Simulation summary

atomic hydrogen adsorbed on the Mo(110) surface at a cyclopentadienyl precoverage of 1.7 nm⁻², in-plane cell area 1.75 nm² by rev-vdW-DF2 → shortest bond from adsorbate H to surface Mo 1.93 Å
a-In2O3, In atom (neighbours O at 2.04, 2.14 and 2.17 Å; nearest metal In at 3.27 Å; 1.9 Å from the defect) with the most spin in its sphere at an O vacancy (charge +1; the missing O was bonded to 4 In; nearest metals In at 1.9 Å, In at 2.2 Å, In at 2.2 Å, In at 2.7 Å and In at 4.0 Å) by HSE06 on r²SCAN geometries (remark: not checked against measurements; a learned potential made the glass; it may ionize in a larger cell; this method's Ga and In couplings were 30 to 70% too small in two measured radicals; the isotropic part lacks core polarization; this form is never the stable one in HSE06) → isotropic ¹¹⁵In hyperfine coupling 3754 MHz, principal ¹¹⁵In hyperfine value (smallest in size) 3665 MHz, principal ¹¹⁵In hyperfine value (middle in size) 3669 MHz, principal ¹¹⁵In hyperfine value (largest in size) 3928 MHz
aqueous Ga(OH)2(H2O)-AsH2 + H3PO4 reaction (Ga–As cleavage, GaAs cluster model), extra explicit waters: 6, etchant: 1 M, path: new group binds to the metal first by ωB97M-V/SMD//B3LYP-D4 (remark: this method missed its lab check; includes the metal's uptake of water; the metal may hold too few waters) → electronic energy of the reactant complex relative to the separated reactants -102.6 kJ/mol, electronic energy of the first transition state relative to the separated reactants (Ga-O forms) -73.2 kJ/mol, electronic energy of the first intermediate relative to the separated reactants (with the bond whole and a new group other than water on the metal) -120.4 kJ/mol, electronic energy of the second transition state relative to the separated reactants (H transfer) -31.9 kJ/mol, electronic energy of the second intermediate relative to the separated reactants (with the bond whole and a new group other than water on the metal) -81.9 kJ/mol
a Si dangling bond (backed by two C and one N) near the interface of nitrided SiO2 on 4H-SiC(11-20), 0.6 Å into the 4H-SiC from interface 1, total charge 0, reaction: Si-H + HCl → Si-Cl + H2 by HSE06 + transition-state theory with a kT/h prefactor (remark: one path at one site in one model; not checked against measurements) → log10 of the zero-point-corrected forward rate per second (at 125 °C) 5.0, log10 of the zero-point-corrected forward rate per second (at 400 °C) 8.5, log10 of the zero-point-corrected reverse rate per second (at 125 °C) -7.6, log10 of the zero-point-corrected reverse rate per second (at 400 °C) 1.0
the gas-phase dissociative ionization e⁻ + HfCp(NH2) → Hf(NH2) + Cp⁺ + 2 e⁻ by PBE0-D3(BJ)//ωB97X-D3(BJ) (remark: not checked against measurements) → thermochemical threshold energy at 0 K 12.56 eV
Ag in place of one Si atom 5.1 Å below the Si-terminated PtSi(011) surface, axes b < a < c by RPBE on rescaled rev-vdW-DF2 geometries (remark: the same calculation in rev-vdW-DF2 missed its lab check on pure metals) → substitution energy (Ag taken from solid Ag, Si returned to solid Si) 1.21 eV
(2×2)-O_hcp/Ru(0001) at θ_O = 0.25, surface Ru atom (bonded to 9 Ru, and to O of the adsorbate; 1.2 Å below the adsorbate-free surface's top heavy atom) beside intact adsorbed MeSO3H, adsorbed at an areal density of 0.99/nm² by PBEsol ΔSCF on r²SCAN+rVV10 geometries (remark: its lab check passed, but had no case like this; at best metastable, as a reacted form is lower) → core-level Ru 3d5/2 binding energy (from the Fermi level, calibrated to one measured line) 279.77 eV, core-level Ru 3d5/2 binding-energy shift (relative to the substrate's own line) -0.22 eV
Bi interstitial in hydrogenated amorphous silicon carbonitride (a-SiCN:H, 39 at.% H), total cell charge 0, mean over cells of the lowest-energy site by PBEsol on r²SCAN geometries (remark: not checked against measurements; the glass is a bond-switching model; the glass settled further in some cells) → solution energy (against bulk Bi) 1.73 eV, solution energy (against a free Bi atom) -1.17 eV
Ti(CH3)Cl2_ads → Ti(CH3)Cl_ads + Cl_ads on aluminum-terminated Al3Ti(110) by r²SCAN+rVV10//rev-vdW-DF2 (remark: this method puts whole depositions too far uphill; may include the slab's own magnetism) → reaction energy (each species adsorbed separately) 0.50 eV
amorphous MoO3 with 4.1 OH per nm² (a model of molybdenum's native oxide), reaction O-H* + Ru(EtCp)(NC4H4) → O-Ru(NC4H4)* + EtCpH (Ru(EtCp)(NC4H4) = (ethylcyclopentadienyl)(pyrrolyl)ruthenium), 1.46 nm² cell, gas at 10 Pa by transition-state theory on optB88-vdW//r²SCAN+rVV10 (remark: r2SCAN+rVV10 missed its lab check on sticking probabilities; one patch of a glass that a learned potential made; with estimated vibrations) → log10 of the net rate per site in s⁻¹, ignoring competing reactions (150 °C) -7.5, log10 of the net rate per site in s⁻¹, ignoring competing reactions (250 °C) -3.3, log10 of the net rate per site in s⁻¹, ignoring competing reactions (350 °C) -2.3, log10 of the net rate per site in s⁻¹, ignoring competing reactions (450 °C) -1.8
H-adsorbed Ni(110) (θ = 5.9 H/nm², initially adsorbate-free surface), surface area of 0.68 nm² per cell by r²SCAN+rVV10 (remark: from a provisional projection; its electronic state is in doubt) → mean ICOHP of the intact back bonds to Ni before the modification (surface Ni bonded to 1 H of the added atoms) -1.05 eV, mean ICOHP of the intact back bonds to Ni after the modification (surface Ni bonded to 1 H of the added atoms) -0.98 eV
TaCl2 on N-terminated ε-TaN(10-11) by r²SCAN+rVV10//rev-vdW-DF2 (remark: the same calculation in rev-vdW-DF2 missed its lab check) → formation energy (against Ta(s), HCl(g) and H2(g)) -3.86 eV
Al2O3 (amorphous, surface OH: 7.2 nm⁻²), band of the symmetric C-H stretch of CH3 bonded to Si (3 modes per cell) at the reacting site after the step O-H* + SiMe3(NMe2) → O-SiMe3* + HNMe2, in-plane cell area of 1.1 nm² by PBEsol (remark: not checked against measurements; one small patch, and a learned potential made the glass; the product may have lower forms) → infrared intensity (per cell, field normal to the surface) 4.2 km/mol
elementary step CH2* + * → CH* + H* on Cu(111) by RPBE//rev-vdW-DF2 (remark: not checked against measurements) → reaction energy (each species adsorbed separately) 0.44 eV
amorphous Ga2O3, Ga atom (neighbours O at 1.80, 1.84 and 1.90 Å; nearest metal Ga at 2.61 Å; 3.78 Å from the defect) at an O vacancy holding one H (charge 0; as H on metal; the missing O was bonded to 3 Ga; nearest metals Ga at 1.7 Å, Ga at 1.8 Å, Ga at 2.4 Å, Ga at 3.0 Å and Ga at 3.2 Å) by LAK on r²SCAN geometries (remark: a learned potential made the glass; this form is never the stable one in HSE06) → net s spin on the atom (in its PAW sphere) 0.061 electrons, net p spin on the atom (in its PAW sphere) 0.083 electrons, net d spin on the atom (in its PAW sphere) 0.018 electrons
amorphous In-Ga-Zn-O (In:Ga:Zn = 1:1:2), Zn atom (bonded to 4 O at 1.91 to 2.03 Å), non-defective cell, melt-quench realization 5 by LAK on r²SCAN geometries (remark: such values missed their lab check; a learned potential made the glass) → quadrupole coupling C_Q of ⁶⁷Zn 18.1 MHz
the aqueous conversion of [Ti(C2O4)(OH)(H2O)3]⁺ (octahedral, singlet, ligand bound by 2 carboxyl O) to [TiO(C2HO4)(H2O)4]⁺ (octahedral, singlet, ligand bound by 1 carboxyl O, protonated at carboxyl O), balanced by liquid water; ligand, in any protonation state: oxalate by ωB97M-V/SMD//B3LYP-D4 with 12 explicit outer waters and a learned potential's vibrations (remark: not checked against measurements; unsure by about 10 kJ/mol) → standard Gibbs energy change at 25 °C 17.0 kJ/mol
amorphous In-Ga-Zn oxide (In:Ga:Zn = 1:3:2), Zn atom (with a share of the trapped electrons; neighbours O at 1.94 and 1.98 Å; nearest metal Ga at 2.43 Å; 1.22 Å from the defect) at an O vacancy holding one H (charge -1; as H on metal; the missing O was bonded to 2 Ga and 1 Zn; nearest metals Zn at 1.2 Å, Ga at 1.8 Å, Ga at 2.2 Å, Zn at 3.1 Å and Zn at 3.6 Å) by r2SCAN (remark: a learned potential made the glass; metals trap two of the electrons, and in HSE06 such forms are almost never as stable as charge +1; includes a lasting rearrangement of the glass) → gain of s electrons in the atom's sphere (relative to the same atom without the defect) 0.12
second activated complex formed as H3PO4 splits the indium–nitrogen bond of InCl2(H2O)-NH2 (a cluster mimicking InN) in aqueous solution, 3 further explicit waters, etchant at 1 mol/L, a path on which the metal first binds the new group; at this point: In-N breaks by B3LYP-D4/C-PCM → In-N distance (bond to the leaving group) 3.052 Å, magnitude of the imaginary frequency 146 cm-1
isolated neutral Rb–Rh atom pair, spin-polarized (unrestricted), lowest state found by scalar-relativistic r²SCAN → net number of unpaired spins (0.3 Å apart) 0.00, net number of unpaired spins (0.35 Å apart) 2, net number of unpaired spins (0.45 Å apart) 2, net number of unpaired spins (0.5 Å apart) 2, net number of unpaired spins (0.7 Å apart) 0.00, net number of unpaired spins (0.8 Å apart) 0.00
acid–base equilibrium [Pd(C3H4N2)(H2O)3]²⁺ ⇌ H⁺ + [Pd(C3H4N2)(OH)(H2O)2]⁺ in aqueous medium, ligand, in any protonation state: imidazole by PBE0-D3(BJ)/SMD//B3LYP-D4 with no outer waters and a literature proton hydration energy (remark: the same calculation in ωB97M-V/SMD missed its lab check; the method's mean absolute error on like measurements is 4.1 log units) → pKa at 25 °C 1.0
amorphous SiO2 with 4.1 OH per 100 Å² of surface, reaction [C4H10O2Si]H* + MoO2Cl2 → [C4H10O2Si]MoO2Cl* + HCl at a full inhibitor layer of butyltrihydroxysilane (bound by Si(nBu)(OH)3 + H* → SiC4H11O2* + H2O; 2.8 per nm²), 1.45 nm² supercell, gas pressure 10 Pa by transition-state theory on rev-vdW-DF2//r²SCAN+rVV10 (remark: not checked against measurements; one patch of a glass that a learned potential made; the slab has a lower form; with estimated vibrations) → Arrhenius activation energy of the reaction from the adsorbed state (400 °C) 0.74 eV, log10 of the rate constant of the reaction from the adsorbed state in s⁻¹ (400 °C) 7.7, log10 of the reverse rate constant in s⁻¹ (400 °C) 11.5, log10 of the reaction probability per collision (400 °C) -4.5
silicon (Si), Ga–Zn defect pair (Ga(Si)–Zn(Si)), charge 0, spin 1/2, about Cs symmetry, nucleus: Si with 3 Si at 2.32 to 2.36 Å and 1 Zn at 2.39 Å, with the most spin, mean of 2 alike by HSE06 (remark: probably depends on the cell's size; the isotropic part lacks core polarization) → isotropic ²⁹Si hyperfine coupling a -41.5 MHz, axial ²⁹Si hyperfine coupling b (A∥ = a + 2b) -19.5 MHz
the gas-phase dissociative electron attachment e⁻ + PtMe3 → PtMe2 + CH3⁻ by PBE0-D3(BJ)//ωB97X-D3(BJ) (remark: not checked against measurements) → thermochemical threshold energy at 0 K 1.38 eV
wurtzite-structure GaN, (0001) film under -3% biaxial strain, lowest of the unconstrained polarization-reversal paths found, 48 f.u. reversed by PBEsol (remark: not checked against measurements) → switching barrier 139.1 meV per formula unit
5-layer stack of GaS in AbbA BccB AbbA BccB AbbA stacking, atomic planes listed from the bottom, A/B/C for anions and a/b/c for cations by rev-vdW-DF2 with spin-orbit coupling (remark: not checked against measurements) → valence band maximum relative to the vacuum above (at 0.07 of the way from Γ to K) -5.862 eV, share of the valence band maximum on layer 1 from the bottom 8 %, share of the valence band maximum on layer 2 from the bottom 25 %, share of the valence band maximum on layer 3 from the bottom 33 %, share of the valence band maximum on layer 4 from the bottom 25 %, share of the valence band maximum on layer 5 from the bottom 8 %
ordered Hf0.5Zr0.5O2 (Cmmm), Cu interstitial defect by HSE06 (remark: this charge state isn't settled) → distance from the Cu atom to its nearest neighbour, O (charge +3) 1.79 Å, distance from the Cu atom to its nearest neighbour, O (charge +2) 1.85 Å, distance from the Cu atom to its nearest neighbour, O (charge +1) 1.99 Å, distance from the Cu atom to its nearest neighbour, O (charge 0) 1.99 Å
an isolated pair of neutral Na and Mn atoms, lowest electronic state found, relative to the separate atoms by scalar-relativistic CCSD(T) (remark: not checked against measurements; less sure, as one determinant describes the pair poorly) → interaction energy (1.6 Å apart) 6.447 eV, interaction energy (1.8 Å apart) 3.845 eV
iridium (Ir) (Fm-3m), uniaxial tension along [100] superimposed on a constant hydrostatic pressure of 8 GPa, other stress components relaxed, stress and strain relative to the hydrostatic state by r2SCAN (remark: past the first instability in r2SCAN) → shortest Ir-Ir distance (among the unstrained crystal's neighbours, at the highest stress) 2.56 Å, longest Ir-Ir distance (among the unstrained crystal's neighbours, at the highest stress) 2.99 Å
SrTiO3 perovskite containing 1 titanium vacancy and 2 oxygen vacancies per 4 formula units, lowest-energy config. found, stress σ = 0, s.g. P1 by DD-PBE0 on r²SCAN+rVV10 geometries (remark: not checked against measurements) → theoretical band gap 4.4 eV
isolated neutral Sb–Re atom pair, spin-polarized (unrestricted), lowest state found by scalar-relativistic r²SCAN → net number of unpaired spins (1 Å apart) 0.00, net number of unpaired spins (1.1 Å apart) 0.00, net number of unpaired spins (1.2 Å apart) 0.00, net number of unpaired spins (1.3 Å apart) 0.00, net number of unpaired spins (1.4 Å apart) 0.00, net number of unpaired spins (1.5 Å apart) 2
amorphous Ga-Zn oxide (Ga:Zn = 1:2), Zn atom (bonded to 4 O; 3.60 Å from the defect) at interstitial H (charge +1; as a hydroxyl; nearest metals Zn at 2.5 Å, Zn at 2.5 Å, Zn at 2.5 Å, Zn at 2.9 Å and Ga at 2.9 Å) by LAK on r²SCAN geometries (remark: such values missed their lab check; a learned potential made the glass) → quadrupole coupling C_Q of ⁶⁷Zn -21.1 MHz